Simulation summary

Compound, System, Theory, Remark, Defect level above the Al0.25Ga0.75N VBM for a change of charge from -1 to 0 with atoms frozen in the initial-state geometry [eV], "Reorganization energy in the final charge state, q = -1 → 0 [eV]", ΔQ (0/-1) [amu^½ Å]
interstitial O near the interface of SiO2 on the polar faces of Al0.25Ga0.75N, "5.1 Å into the Al0.25Ga0.75N from interface 2, the N face, (000-1), of Al0.25Ga0.75N against SiO2, bonded to 2 Al + 2 Ga at charge +2, bonded to 3 Al at charge -2", hybrid DFT (HSE06), one site in one model; a metastable level; this method missed its lab check; includes rebonding, 0.54, 2.72, 14.7